Simulation summary

With r2SCAN meta-GGA, we obtain for a Co dopant on a Ni site ($\mathrm{Co_{Ni}}$) (next to 4 Ni and 8 Pt) in NiPt (space group C2/m) (1 in every 16 substituted) a density of states within about 0.4 eV of the Fermi energy of 0.997 states/eV per atom, a spin polarization around the Fermi energy of -54.25 %, a net spin magnetic moment per cell of 20.01 Bohr magnetons and a largest atomic spin magnetic moment of 2.180 Bohr magnetons.
Calculations on a (110) slab of AgMgZr (space group P4/nmm) (11.6 Å thick) with HSE06 hybrid DFT yield a density of states within about 0.2 eV of the Fermi energy of 0.588 states/eV per atom.
With r²SCAN+D3(BJ), we obtain for a free-standing 2D crystal of F$_{2}$O$_{6}$P$_{2}$Ti (space group P$\bar{3}$m1) (2-layer) an electron affinity of 5.36 eV.
Calculations on a (110) slab of AuRu$_{4}$Sc$_{5}$ (space group P4/mmm) (4.5 Å thick) with HSE06 hybrid DFT yield a vacuum work function of 3.31 eV.
With DFT-LDA, we obtain for a (11$\bar{2}$0) slab of Cl$_{6}$CsI (space group R$\bar{3}$m) (10.0 Å thick) an electron affinity of 5.73 eV.
Calculations on a (010) slab of Cs$_{2}$F$_{4}$O$_{2}$W (space group C2/m) (12.3 Å thick) with HISS (remark: doubtful: it includes the strain energy of another functional's geometry) yield a γ$_{surf}$ of 0.17 J/m².
Calculations on a neutral Al vacancy (site 2 of 2) in Hf4Ti2Al3C3 (space group C2/c) (24-atom cell) with vdW-DF3-opt1 yield a density of states within about 0.4 eV of the Fermi energy of 0.491 states/eV per atom.
With HSE06 hybrid DFT, we obtain for a (010) slab of Al$_{3}$Cu$_{2}$Hf$_{2}$NiSc (space group Amm2) (22.3 Å thick) (remark: doubtful: it includes the strain energy of another functional's geometry) a γ$_{surf}$ of 2.21 J/m².
Calculations on a Mo dopant on a Zr site ($\mathrm{Mo_{Zr}}$) (16-fold site) in CoGaZr$_{2}$ (space group P2$_{1}$/m) (1 in every 16 substituted) with DFT (PBEsol) yield a unit cell dimension a of 5.444 angstrom, a b of 4.078 angstrom, a c-axis length of 6.637 angstrom, a ⟨d$_{NN}$⟩ (dopant site, 2-fold coordination) of 2.446 angstrom and a change in average atomic volume of -3.123 %.
Calculations on a (0001) slab of Au$_{3}$Mn (space group P6$_{3}$/mmc) (4.7 Å thick) with DFT (PBEsol) (remark: not the ground state) yield a vacuum work function of 4.96 eV.
Calculations on a (11$\bar{2}$0) slab of BiPSc$_{2}$ (space group P6$_{3}$/mmc) (3.8 Å thick) with DFT (PBEsol) yield a γ$_{surf}$ of 0.99 J/m².
Calculations on a (11$\bar{2}$0) surface slab of AuBaGe (thickness t ≈ 9 Å (ordered-cell indices)) with r2SCAN meta-GGA yield a density of states within about 0.2 eV of the Fermi energy of 0.953 states/eV per atom.